Compound  Space group  System  Functional  Remark  Result
amorphous InGaZnO_x (In/Ga/Zn molar ratio 2/1/1)  -  In atom (with a share of the trapped electrons; neighbours O at 2.12, 2.16, 2.29 and 2.34 Å; nearest metal In at 3.02 Å; 2.07 Å from the defect) at an O vacancy holding one H (charge -1; as H on metal; the missing O was bonded to 2 In and 1 Ga; nearest metals In at 2.0 Å, In at 2.1 Å, Ga at 2.1 Å, Zn at 2.7 Å and Zn at 3.2 Å)  HSE06 on r2SCAN geometries  such values missed their lab check, which had only other elements; a learned potential made the glass; it may ionize in a larger cell; metals trap two of the electrons, and in HSE06 such forms are almost never as stable as charge +1  quadrupole coupling C_Q of ¹¹⁵In 265 MHz; field-gradient asymmetry η 0.47
amorphous InGaZnO_x (In/Ga/Zn molar ratio 3/1/1)  -  In atom (bonded to 5 O; 3.17 Å from the defect) at an O vacancy holding one H (charge -1; as H on metal; the missing O was bonded to 3 In and 1 Ga; nearest metals Ga at 1.6 Å, In at 1.8 Å, In at 2.3 Å, In at 2.7 Å and In at 3.4 Å)  r²SCAN  not checked against measurements; a learned potential made the glass; metals trap two of the electrons, and in HSE06 such forms are almost never as stable as charge +1; without the cell's charged background, about 0.2 eV higher per unit of positive charge; with the core hole its sign may differ  initial-state In 1s binding-energy shift (relative to its element's mean in the defect-free film) 0.04 eV; initial-state In 1s binding-energy shift (relative to the same atom without the defect) 0.04 eV
AlN(10-10), with one F on each top Al and one H on each top N  -  etch step *Al + *NH2 + HCl(g) → *Al-Cl + NH3(g) (HCl turning NH2 into NH3; once the site has reacted with 1 HCl), 0.93 nm² cell  RPBE//r2SCAN+rVV10  not checked against measurements; includes the relief of any strain from the step before  reaction energy (from the separated reactants to the separated products) -0.65 eV; reaction energy (from the separated reactants to the adsorbed products, before desorption) 0.10 eV
a 6-atom Re cluster on bare wurtzite ZnO(10-10)  -  lowest form found, unreacted with the surface  HSE06+D3(BJ)//r2SCAN+rVV10  the same calculation in r2SCAN+rVV10 missed its lab check; a larger cell may hold a lower, longer shape; rests on an intact structure that is metastable against reacting with the surface  binding energy per atom against isolated adatoms (positive if bound) 2.60 eV; binding energy per atom against free atoms (positive if bound) 4.57 eV; energy to split into adsorbed clusters of 4 and 2 atoms 3.51 eV
a-InGaO (In:Ga = 1:1)  -  O atom (bonded to 3 In and 1 Ga; 3.65 Å from the defect) at an O vacancy with one H 3.2 Å away (charge -1; as H on metal; the missing O was bonded to 1 In and 2 Ga; the metals nearest to the vacant site are In at 1.7 Å, Ga at 1.7 Å, Ga at 2.2 Å, Ga at 2.6 Å and Ga at 3.5 Å)  r²SCAN  not checked against measurements; a learned potential made the glass; metals trap two of the electrons, and in HSE06 such forms are almost never as stable as charge +1; includes a lasting rearrangement of the glass; without the cell's charged background, about 0.2 eV higher per unit of positive charge; with the core hole its sign may differ  initial-state O 1s binding-energy shift (relative to its element's mean in the defect-free film) 0.24 eV; initial-state O 1s binding-energy shift (relative to the same atom without the defect) -0.14 eV
protolytic elimination of HCl from Sn(NH$_{2}$)$_{3}$Cl + NH$_{3}$ to form Sn(NH$_{2}$)$_{4}$ in the gas phase  -  -  ωB97M-V//ωB97X-D3(BJ)  -  reaction enthalpy at 298 K 92.5 kJ/mol; Gibbs energy of reaction at 100 °C and 1 bar 97.9 kJ/mol; Gibbs energy of reaction at 200 °C and 1 bar 98.5 kJ/mol; Gibbs energy of reaction at 300 °C and 1 bar 98.9 kJ/mol; Gibbs energy of reaction at 400 °C and 1 bar 99.1 kJ/mol
a-GaZnO (Ga:Zn = 5:1)  -  Zn atom (bonded to 4 O; 2.83 Å from the defect) at an O vacancy (charge +2; the missing O was bonded to 2 Ga and 1 Zn; nearest metals Ga at 1.6 Å, Ga at 2.4 Å, Zn at 2.8 Å, Ga at 3.4 Å and Ga at 3.6 Å)  r²SCAN  not checked against measurements; a learned potential made the glass; without the cell's charged background, about 0.2 eV higher per unit of positive charge; with the core hole its sign may differ  initial-state Zn 1s binding-energy shift (relative to its element's mean in the defect-free film) 0.18 eV; initial-state Zn 1s binding-energy shift (relative to the same atom without the defect) 0.49 eV
O vacancy plus added NH near the interface between amorphous SiO$_{2}$ and the amorphous InGaZnO$_{4}$ beneath it  -  within non-crystalline InGaZnO$_{4}$, 2.2 Å from interface no. 1  HSE06  one site in one model  net spin moment (charge state +2) 0.00 μB
Na substituting for Ni in amorphous Ni$_{50}$Ta$_{50}$  -  mean across local environments, one per site  PBEsol on r2SCAN geometries  not checked against measurements; a learned potential made the glass; only 2 sites gave a value  substitution energy (against bulk Na and bulk Ni) 3.83 eV
amorphous InGaZnO_x (In/Ga/Zn molar ratio 3/2/1)  -  O atom (neighbours Ga at 1.85 Å (which has 5 O), In at 2.11 Å (6 O), In at 2.20 Å (6 O)), defect-free, melt-quenched sample 7, broadened by 1 eV, energy scale aligned to the experimental peak of ZnO  r2SCAN with half a core hole  not checked against measurements; a learned potential made the glass  peak cross-section of the O K-edge absorption (1st of 3 peaks) 0.84 Mb; peak cross-section of the O K-edge absorption (2nd of 3 peaks) 0.79 Mb; peak cross-section of the O K-edge absorption (3rd of 3 peaks) 0.95 Mb
HZO  Pc  vacancy on the oxygen sublattice neighboring a substitutional gallium impurity at the hafnium site, polar orthorhombic phase, Hf and Zr in alternate (001) planes, charge -2, spin 1/2, on the O site with 2 Hf and 1 Zr at a mean 2.11 Å, about C1 symmetry, nucleus: Hf with 6 O at 2.03 to 2.33 Å, 3.3 Å from the atom with the most spin  HSE06  hardly checked against measurements for such a metal; the isotropic part lacks core polarization  isotropic ¹⁷⁷Hf hyperfine coupling a -0.42 MHz; axial ¹⁷⁷Hf hyperfine coupling b (A∥ = a + 2b) 2.92 MHz
adlayer of MeCp on Si-terminated HfSi(210) (axes b < c < a)  -  lateral cell area: 2.14 nm²  rev-vdW-DF2  a forced packing, past saturation  work function (4.2 per nm²) 4.07 eV; mean Bader charge per adsorbate (4.2 per nm²) -0.55 e
titanium disilicide  Cmcm  substitutional palladium impurity at the silicon site, lowest-energy inequivalent site, rich limits bounded by the elemental phases or spontaneous vacancy formation, competing compounds not considered  r²SCAN  not checked against measurements  solution energy (Ti-rich, Pd from bulk Pd) -1.37 eV; solution energy (Si-rich, Pd from bulk Pd) -0.66 eV
pre-reactive complex for the protonolysis reaction PtF$_{6}$ + CH$_{3}$SH → Pt(CH$_{3}$S)F$_{5}$ + HF in the gas phase  -  triplet state  ωB97M-V//ωB97X-D3(BJ)  not checked against measurements; strong spin-orbit coupling is left out  enthalpy at 298 K relative to the separated reactants -217.0 kJ/mol
α-cristobalite SiO2(101) with 4.9 single silanols per nm², then modified (OH replaced by Cl: 1.2 per nm²)  -  recoil ejection of Si from the surface, 30.48 eV primary knock-on atom Si, 2.77 Å deeper than the outermost atom, 4 Si–O bonds to the slab, directed along the normal toward vacuum, 1.63 nm² cell, 0 K, one simulation  r2SCAN molecular dynamics  -  gain in potential energy (at 35.39 fs) 20.47 eV; gain in potential energy (at 42.57 fs) 21.80 eV; gain in potential energy (at 53.07 fs) 22.29 eV; gain in potential energy (at 63.57 fs) 23.01 eV; gain in potential energy (at 75.57 fs) 23.08 eV
Al3Hf  I4/mmm  free-standing 2.35 nm thick (112) film, D022 structure, 10 atomic layers, 300 K, current along [1-10]  PBEsol on rescaled r2SCAN geometries  not checked against measurements  ballistic conductance per width (Fermi level shifted by -0.2 eV) 9.24 G₀/nm; ballistic conductance per width (Fermi level shifted by -0.1 eV) 8.98 G₀/nm; ballistic conductance per width (Fermi level shifted by +0.1 eV) 8.37 G₀/nm; ballistic conductance per width (Fermi level shifted by +0.2 eV) 8.17 G₀/nm